crystal; case; method; remark; result
hydroxylated m-HfO2(001) with 7.6 bridging OH groups per nm²; "reaction O-H* + O-MoO2Cl* → (O)2MoO2* + HCl (later ligand exchange; following O-H* + MoO2Cl2 → O-MoO2Cl* + HCl; the grafted Mo is bonded to two O and one OH of the surface), surface supercell of 1.06 nm²"; RPBE//r2SCAN+rVV10; not checked against measurements; "reaction energy (to the separated products) 0.95 eV; reaction energy (to the separated products, at the best site found) 0.68 eV"
a-Si3N4 slab terminated by NH2 (4.3 nm⁻²) and NH (4.3 nm⁻²); "reaction Hhfac → hfac* + H* (by O-H scission, opening one of the surface's Si-N bonds; Hhfac = hexafluoroacetylacetone (enol)), supercell area of 1.16 nm²"; rev-vdW-DF2//r2SCAN+rVV10; "not checked against measurements; its edge-sharing tetrahedra may be unusually reactive; one patch of a glass that a learned potential made; the slab has a lower form"; reaction energy (from the separated reactants to the adsorbed products) -0.67 eV
decomposition of adsorbed CH2C to adsorbed CH2 and adsorbed atomic carbon on the Ir(111) surface; -; rev-vdW-DF2; not checked against measurements; reaction energy (each species adsorbed separately) 0.69 eV
Ru(0001) with 6.0 Cl per nm² on its terrace; etch step *RuO2 + *Cl → RuO2Cl(g) (the Ru is an adatom, and takes Cl from the terrace), 1.01 nm² cell; r2SCAN+rVV10; "not checked against measurements; the open-shell product is less sure"; "reaction energy (to the separated products) 4.15 eV; desorption energy of the gaseous product 3.71 eV; desorption energy of the gaseous product (from its lowest adsorbed form found) 4.24 eV"
reaction Ni(Me-amd)* → Ni(CH3NC(CH3)NCH2)* + H* on Ni(111); Me-amd: N,N'-dimethylacetamidinate; rev-vdW-DF2; this method puts whole depositions too far uphill; reaction energy (each species adsorbed separately) -0.17 eV
amorphous SiO2 with 4.1 OH per nm², carrying the product of O-H* + Mo(C6H6)2 → O-Mo(C6H6)(C6H6·H)*; reaction Mo(C6H6)(C6H6·H)* + H2 → MoH(C6H6)(C6H6·H)* + H* (with that H on an atom that held the fragment, and then MoC12H14 leaves to the gas), 1.45 nm² cell; HSE06-D3(BJ)//r2SCAN+rVV10; "not checked against measurements; one patch of a glass that a learned potential made; the precursor's own reaction is doubtful; the slab has a lower form"; "reaction energy (from the separated reactants to the adsorbed products) -0.27 eV; reaction energy (from the separated reactants to the separated products) 1.14 eV; desorption energy of the gaseous product 1.42 eV"
O elimination from cyclo[CH(O)CHCHCHCHCH]* to give C6H6* and O* on the (211) facet of Rh; -; r2SCAN+rVV10//rev-vdW-DF2; "not checked against measurements; the slab's lower magnetic state isn't used"; reaction energy (each species adsorbed separately) -1.18 eV
the reaction CH3CH* → CH3* + CH* on Co(0001); -; r2SCAN+rVV10//rev-vdW-DF2; not checked against measurements; reaction energy (each species adsorbed separately) -0.08 eV